## SiMe3(OMe) adsorbed on α-quartz SiO2(0001) with 9.7 geminal silanols per nm², coverage 0.70 per nm², intact
RPA@PBEsol//r2SCAN+rVV10 results
remark: not checked against measurements
energy of adsorption, negative when adsorption is favorable: -0.46 eV